{"compound": "CsAuSe3", "space_group": "C2/c", "system": "(001) surface, 7.1 Å film", "method": "HSE06", "surface energy σ [J m⁻²]": 0.06}
{"compound": "Sc5ZrRu6", "space_group": "C2/m, No. 12", "system": "Ti-for-Sc substitution (site 3 of 3), 1 in 10", "method": "r2SCAN+SOC", "electronic DOS in a window of about ±0.4 eV centered on the Fermi energy [states/eV per atom]": 0.713}